Calculated properties

Nb2AsP (space group Cm), +3% uniaxial strain along [001] by LAK => density of states within about 0.4 eV of the Fermi level 0.240 states/eV per atom
CdSe (space group R-3m) by rev-vdW-DF2 => elastic constant C33 26.90 GPa, elastic constant C44 9.30 GPa, Poisson's ratio (Hill average) 0.294; vs expt.: CdSe (P63mc): Poisson's ratio 0.37